{"compound": "La2Si2O7", "space_group": "C2/m", "method": "HSE06", "theoretical lowest direct band-gap energy E_dir [eV]": 6.335}
{"compound": "In₂Al₃PAs₄", "space_group": "#44", "system": "+1% biaxial strain in the (001) plane", "method": "evGW@r²SCAN", "theoretical lowest direct band-gap energy E_dir [eV]": 1.983}
{"compound": "LiLa₂O₃H", "space_group": "#71", "system": "+3% shear strain between [100] and [010]", "method": "AM05", "theoretical lowest direct band-gap energy E_dir [eV]": 2.736}
{"compound": "CsScH2P2O8", "space_group": "P21/c", "system": "+4.5% uniaxial strain along [100]", "method": "HSEsol+SOC", "theoretical lowest direct band-gap energy E_dir [eV]": 6.797}